A Ga atom (bonded to 4 O at 1.81 to 1.89 Å) in a-InGaZnO<sub>4</sub> (cooling rate 270 K/ps) (defect-free, quenched sample 3) was studied in r2SCAN meta-GGA (remark: such values missed their lab check; a learned potential made the glass), where its ⁷¹Ga C_Q equals 14.8 MHz and its η<sub>Q</sub> equals 0.66.